First-principles data

Ga5PAs3Sb(11-20) (R3m, No. 160), 8.1 Å thick | r²SCAN | average nearest-neighbor distance ⟨dNN⟩ 2.427 Å | distance between the top and bottom atomic planes of the slab 7.249 Å | shortest interatomic distance 2.318 Å
GaLiK2As2(110) (Cmce, No. 64), 4.8 Å thick | HSE06 | average nearest-neighbor distance ⟨dNN⟩ 2.692 Å | distance between the top and bottom atomic planes of the slab 4.367 Å | shortest interatomic distance 2.318 Å